Crystal & System & Theory & Remark & Result \\
\hline
hydrogen in-diffusion at Mo(110) & most weakly bound H of a 10.7 atoms/nm² adlayer (6 per cell), others left on the surface, from its most stable surface site to the most stable site up to 2.15 Å deep, no tunneling & BEEF-vdW + harmonic transition-state theory on rescaled rev-vdW-DF2 geometries and vibrations & not checked against measurements; rough, as the saddle is mainly a motion of other atoms; the saddle leads to a state with another adatom moved & log₁₀ k (T = 200 °C, k in s⁻¹) 0.9; log₁₀ k (T = 300 °C, k in s⁻¹) 3.0; log₁₀ k (T = 400 °C, k in s⁻¹) 4.5 \\
a-InGaZnO4 & reaction Ga-O + H2O → Ga-OH + H-O of one molecule with one Ga-O bond, typical 1.87 Å bond, attacked Ga [5 O], leaving O [1 Ga, 2 Zn, 1 In, 103°, 106° and 131° to the bond] & transition-state theory on r²SCAN+rVV10 & not checked against measurements; a learned potential made the glass; other bonds change too; the search is unsure in glasses with a metal; includes the molecule's move from another atom, where it may react more easily; rough, as the saddle's unstable mode wasn't resolved; the attacked bond doesn't fully break; no tunnelling or back reaction & log₁₀ k (k in s⁻¹, from the reactant complex, 400 °C) 3.5; log₁₀ k (k in s⁻¹, from the reactant complex, 900 °C) 7.3 \\